First-principles data

| Crystal | Case | Functional | Shortest bond from adsorbate N to surface Mo [Å] |
|---|---|---|---|
| pyridine(ads) on the bare (110) facet of Mo | molecularly adsorbed at 0.89 per nm² | vdW-DF2 | 2.18 |